Simulation summary

[DFT-r2SCAN] Mg2VO4 in P4122: maximum on-site magnetic moment = 0.78 μB, spontaneous magnetization = 0.16 T, FM stabilisation energy against the most favourable competing order = 1 meV per magnetic atom
[r²SCAN+U+rVV10] ThTaMoO6 in P21/c: ΔEf = -3.21 eV per atom
[r²SCAN+rVV10] SrMgS2 in R-3m: B0 = 65 GPa
[DFT-r2SCAN] Cd2ZnPSCl in Cc: magnetic moment = 0.00 μB per atom